We ran AM05 on Al2Ga2N3P in Cm, No. 8 (remark: doubtful: it includes the strain energy of another functional's geometry) and found that its alloy formation enthalpy from the Cm parent compounds Ga4N3P and Al4N3P is -30.14 meV per atom.